{"formula": "water-solvated [Sn(C2H4NO2)2] complex", "case": "distorted pyramidal, with the ion at the apex, singlet, ligand bound by 2 amine N and 2 carboxyl O; ligand, in any protonation state: glycinate", "xc": "B3LYP-D4/C-PCM with no outer waters", "bond distance d(N–H) for the H with the most positive atomic charge [angstrom]": 1.022, "ZPE [kJ/mol]": 365.9, "number of atoms coordinated to Sn": 4}